First-principles data

With transition-state theory on r²SCAN+rVV10, we obtain for the reaction N-H* + MoO2Cl2 → N-MoO2Cl* + HCl at a full inhibitor layer of acetylacetone (enol) (bound by Hacac + NH2* → C5H7O2* + NH3; 3.4 per nm²), less one molecule per cell, on amorphous Si3N4, surface groups: 4.3 NH2/nm² + 4.3 NH/nm² (10 Pa gas pressure, 1.16 nm² cell) (remark: not checked against measurements; its edge-sharing tetrahedra may be unusually reactive; one patch of a glass that a learned potential made; the slab has a lower form; with estimated vibrations) an activation energy for reaction out of the adsorbed state from the Arrhenius equation at 400 °C of 1.16 eV, a base-10 logarithm of the Arrhenius A factor for reaction from the adsorbed precursor state in s⁻¹ at 400 °C of 13.2, a lg(k/s⁻¹) for the reaction starting from the adsorbed state, 400 °C of 4.5, a log10(k_rev/s⁻¹) at 400 °C of 12.0 and a log10 γ (γ = reaction probability per collision) at 400 °C of -6.3.

Calculations on Li diffusion by exchange with a vacancy in tetragonal molybdenum disilicide (MoSi2) [No. 139] (substitutional on the Si site, paired with V_Si) with r2SCAN yield a Bader charge of Li in the lowest-energy configuration of 0.84 e, a μ(Li) in the lowest-energy state of 0.0 Bohr magnetons, a relaxation volume in the lowest-energy state of -0.4 Å³, a shortest Li-Si distance in the lowest-energy state of 2.52 angstrom and a shortest Li-Mo distance in the lowest-energy state of 2.56 angstrom.

With r²SCAN on r²SCAN+rVV10 geometries, we obtain for one triplet O2 molecule in hydrogenated amorphous silicon carbonitride (a-SiCN:H, 21 at.% H, Si46N32C26H28 cell) (remark: not checked against measurements; the glass is a bond-switching model; the search can miss sites where the gas takes an electron or reacts; for the intact gas, which may also react with the glass; may be too low, as a cell with no path isn't counted; in some cells another electronic state may be lower) a median permeation barrier over 3 cells (highest point on the lowest-barrier path through the glass, relative to the free gas) of 1.41 eV and a 3-cell median of the bottleneck energy on the easiest diffusion path through the glass, relative to the most stable site of 1.50 eV.

With r²SCAN+rVV10//rev-vdW-DF2, we obtain for F atom transfer from adsorbed AlF2 to the Al-terminated RuAl(100) surface, leaving AlF* (remark: this method puts whole depositions too far uphill) a surface reaction energy ΔE, each adsorbate in its own cell of 0.57 eV.

With RPBE//rev-vdW-DF2, we obtain for Ru(0001) slab with a SiCl adsorbate layer (surface cell area 1.02 nm²) (remark: at best metastable in rev-vdW-DF2) a mean energy of formation per adspecies at a surface density of 12.8 nm⁻², relative to SiH4(g), HCl(g) and H2(g) of -0.83 eV.

With r²SCAN+rVV10, we obtain for a free-standing β-Ga2O3 (010) slab (C2/m phase) with 3 cation layers (indices based on a 12.2 × 3.0 × 5.8 Å unit cell, bare surfaces) (remark: not checked against measurements; the film left that phase as it relaxed, and what it became depends on the search) an average bond length in cation layer 1 from the surface (averaged over both surfaces) of 1.867 angstrom and an average bond length in cation layer 2 from the surface (averaged over both surfaces) of 1.912 angstrom.

With r²SCAN+rVV10 on rescaled rev-vdW-DF2 geometries, we obtain for the IrAl(110) slab with one As atom substituted at the Ir site 0.3 Å below its Al/Ir-terminated surface (As moves off-site on relaxation) (remark: the same calculation in rev-vdW-DF2 missed its lab check on pure metals) a ΔE_sub (As from AsH3(g) − 3/2 H2(g), Ir to Ir(s)) of 0.30 eV and an E_seg (vs. equivalent site 4.4 Å deep, negative when this site is preferred) of -3.08 eV.

With transition-state theory on ωB97M-V//r²SCAN+rVV10, we obtain for the reaction C5H13O2Si* + H2O → C5H14O3Si + H* at a full inhibitor layer of trimethoxy(propyl)silane (bound by Si(nPr)(OMe)3 + H* → SiC5H13O2* + CH4O; 2.8 per nm²) on amorphous SiO2 surface with an OH density of 4.1 nm⁻² (10 Pa gas pressure, 1.45 nm² cell) (remark: r2SCAN+rVV10 missed its lab check on layers' densities and losses; one patch of a glass that a learned potential made; the slab has a lower form) an activation energy for reaction out of the adsorbed state from the Arrhenius equation at 250 °C of 1.35 eV, a lg(k/s⁻¹) for the reaction starting from the adsorbed state, 250 °C of -1.6, a log10(k_rev/s⁻¹) at 250 °C of 4.0, a log10[k_des(product) (s⁻¹)] at 250 °C of 12.5 and a log10 γ (γ = reaction probability per collision) at 250 °C of -14.6.